{"formula": "tetragonal Sr₂Zn₄In₃Ge", "sg": "P4̄m2", "xc": "r2SCAN", "states at the Fermi level per eV per atom of its element (Sr 4d)": 0.40, "states at the Fermi level per eV per atom of its element (Zn 3d)": 0.012, "states at the Fermi level per eV per atom of its element (In 5s)": 0.061, "states at the Fermi level per eV per atom of its element (In 5p)": 0.55, "states at the Fermi level per eV per atom of its element (Ge 4s)": 0.076, "states at the Fermi level per eV per atom of its element (Ge 4p)": 0.47}
{"formula": "orthorhombic YMgZr", "sg": "Pmmn", "xc": "r2SCAN", "states at the Fermi level per eV per atom of its element (Y 4d)": 0.89, "states at the Fermi level per eV per atom of its element (Zr 4d)": 0.99}
{"formula": "tetragonal Sc₄CoPd₃", "sg": "P4/mmm", "xc": "r2SCAN", "states at the Fermi level per eV per atom of its element (Sc 3d)": 0.51, "states at the Fermi level per eV per atom of its element (Co 3d)": 0.22, "states at the Fermi level per eV per atom of its element (Pd 4d)": 0.17}
{"formula": "SrMg4Au2", "sg": "P42/mnm", "xc": "r2SCAN", "states at the Fermi level per eV per atom of its element (Sr 4d)": 0.70, "states at the Fermi level per eV per atom of its element (Au 5d)": 0.039}
{"formula": "orthorhombic ordered Ta₀.₂₅Nb₀.₇₅C", "sg": "Cmmm", "xc": "r2SCAN", "states at the Fermi level per eV per atom of its element (Ta 5d)": 0.35, "states at the Fermi level per eV per atom of its element (Nb 4d)": 0.53, "states at the Fermi level per eV per atom of its element (C 2p)": 0.15}
{"formula": "tetragonal Sr₂Ir₃CuGa₄", "sg": "P4̄m2", "xc": "r2SCAN", "states at the Fermi level per eV per atom of its element (Sr 4d)": 0.31, "states at the Fermi level per eV per atom of its element (Ir 5d)": 0.49, "states at the Fermi level per eV per atom of its element (Cu 3d)": 0.12, "states at the Fermi level per eV per atom of its element (Ga 4s)": 0.058, "states at the Fermi level per eV per atom of its element (Ga 4p)": 0.39}
{"formula": "monoclinic Rh₂GaAs", "sg": "P2₁/c", "xc": "r2SCAN", "states at the Fermi level per eV per atom of its element (Rh 4d)": 0.45, "states at the Fermi level per eV per atom of its element (Ga 4s)": 0.052, "states at the Fermi level per eV per atom of its element (Ga 4p)": 0.29, "states at the Fermi level per eV per atom of its element (As 4s)": 0.048, "states at the Fermi level per eV per atom of its element (As 4p)": 0.26}
{"formula": "cubic ordered Ta₀.₅Nb₀.₅", "sg": "Pm3̄m", "xc": "r2SCAN", "states at the Fermi level per eV per atom of its element (Ta 5d)": 1.09, "states at the Fermi level per eV per atom of its element (Nb 4d)": 1.16}
{"formula": "HfZr2Ir2CuAl3", "sg": "Amm2", "xc": "r2SCAN", "states at the Fermi level per eV per atom of its element (Hf 5d)": 0.28, "states at the Fermi level per eV per atom of its element (Zr 4d)": 0.34, "states at the Fermi level per eV per atom of its element (Ir 5d)": 0.33, "states at the Fermi level per eV per atom of its element (Cu 3d)": 0.042, "states at the Fermi level per eV per atom of its element (Al 3p)": 0.13}
{"formula": "monoclinic Y₂RhGa₃", "sg": "Cm", "xc": "r2SCAN", "states at the Fermi level per eV per atom of its element (Y 4d)": 0.79, "states at the Fermi level per eV per atom of its element (Rh 4d)": 0.48, "states at the Fermi level per eV per atom of its element (Ga 4s)": 0.039, "states at the Fermi level per eV per atom of its element (Ga 4p)": 0.37}
{"formula": "orthorhombic La₄GeAsN", "sg": "Cmcm", "xc": "r²SCAN+rVV10", "states at the Fermi level per eV per atom of its element (La 5d)": 0.73, "states at the Fermi level per eV per atom of its element (La 4f)": 0.084, "states at the Fermi level per eV per atom of its element (Ge 4s)": 0.006, "states at the Fermi level per eV per atom of its element (Ge 4p)": 0.15, "states at the Fermi level per eV per atom of its element (As 4s)": 0.006, "states at the Fermi level per eV per atom of its element (As 4p)": 0.086}
{"formula": "cubic ScCoRuGe", "sg": "F4̄3m", "xc": "r2SCAN", "states at the Fermi level per eV per atom of its element (Sc 3d)": 0.038, "states at the Fermi level per eV per atom of its element (Co 3d)": 0.19, "states at the Fermi level per eV per atom of its element (Ru 4d)": 0.13, "states at the Fermi level per eV per atom of its element (Ge 4s)": 0.00, "states at the Fermi level per eV per atom of its element (Ge 4p)": 0.020}
{"formula": "tetragonal Ti₅Bi₄", "sg": "I4/m", "xc": "r2SCAN", "states at the Fermi level per eV per atom of its element (Ti 3d)": 0.82, "states at the Fermi level per eV per atom of its element (Bi 6s)": 0.007, "states at the Fermi level per eV per atom of its element (Bi 6p)": 0.11}
{"formula": "cubic La₂NiRh", "sg": "Fm3̄m", "xc": "r2SCAN", "states at the Fermi level per eV per atom of its element (La 5d)": 0.49, "states at the Fermi level per eV per atom of its element (La 4f)": 0.061, "states at the Fermi level per eV per atom of its element (Ni 3d)": 0.36, "states at the Fermi level per eV per atom of its element (Rh 4d)": 0.25}
{"formula": "orthorhombic Ta₃Ru", "sg": "Immm", "xc": "r2SCAN", "states at the Fermi level per eV per atom of its element (Ta 5d)": 0.44, "states at the Fermi level per eV per atom of its element (Ru 4d)": 0.23}
{"formula": "tetragonal Ca₅Pt₂Ge", "sg": "I4/mcm", "xc": "r2SCAN", "states at the Fermi level per eV per atom of its element (Ca 3d)": 0.39, "states at the Fermi level per eV per atom of its element (Pt 5d)": 0.11, "states at the Fermi level per eV per atom of its element (Ge 4s)": 0.031, "states at the Fermi level per eV per atom of its element (Ge 4p)": 0.65}
{"formula": "tetragonal ordered ScIn₀.₅Ga₀.₅", "sg": "P4/mmm", "xc": "r2SCAN", "states at the Fermi level per eV per atom of its element (Sc 3d)": 0.90, "states at the Fermi level per eV per atom of its element (In 5s)": 0.026, "states at the Fermi level per eV per atom of its element (In 5p)": 0.21, "states at the Fermi level per eV per atom of its element (Ga 4s)": 0.030, "states at the Fermi level per eV per atom of its element (Ga 4p)": 0.20}
{"formula": "Sc3ZrIn", "sg": "C2/m", "xc": "r2SCAN", "states at the Fermi level per eV per atom of its element (Sc 3d)": 0.70, "states at the Fermi level per eV per atom of its element (Zr 4d)": 0.91, "states at the Fermi level per eV per atom of its element (In 5s)": 0.024, "states at the Fermi level per eV per atom of its element (In 5p)": 0.35}
{"formula": "tetragonal AgTe₂Se", "sg": "I4/mmm", "xc": "r²SCAN+rVV10", "states at the Fermi level per eV per atom of its element (Ag 4d)": 0.14, "states at the Fermi level per eV per atom of its element (Te 5s)": 0.024, "states at the Fermi level per eV per atom of its element (Te 5p)": 0.58, "states at the Fermi level per eV per atom of its element (Se 4p)": 0.46}
{"formula": "cubic Y₄Pd₁₂Al", "sg": "Im3̄m", "xc": "r2SCAN", "states at the Fermi level per eV per atom of its element (Y 4d)": 0.12, "states at the Fermi level per eV per atom of its element (Pd 4d)": 0.040, "states at the Fermi level per eV per atom of its element (Al 3p)": 0.24}
{"formula": "rhombohedral CoPd₃", "sg": "R3̄m", "xc": "r2SCAN", "states at the Fermi level per eV per atom of its element (Co 3d)": 1.19, "states at the Fermi level per eV per atom of its element (Pd 4d)": 0.61}
{"formula": "rhombohedral Ca₃LaIn₄", "sg": "R3̄m", "xc": "r2SCAN", "states at the Fermi level per eV per atom of its element (Ca 3d)": 0.36, "states at the Fermi level per eV per atom of its element (La 5d)": 0.78, "states at the Fermi level per eV per atom of its element (La 4f)": 0.13, "states at the Fermi level per eV per atom of its element (In 5s)": 0.039, "states at the Fermi level per eV per atom of its element (In 5p)": 0.50}
{"formula": "tetragonal MgAu₇", "sg": "I4/mmm", "xc": "r2SCAN", "states at the Fermi level per eV per atom of its element (Au 5d)": 0.076}
{"formula": "Nb3ZnC", "sg": "Cmcm", "xc": "r2SCAN", "states at the Fermi level per eV per atom of its element (Nb 4d)": 0.87, "states at the Fermi level per eV per atom of its element (Zn 3d)": 0.035, "states at the Fermi level per eV per atom of its element (C 2p)": 0.047}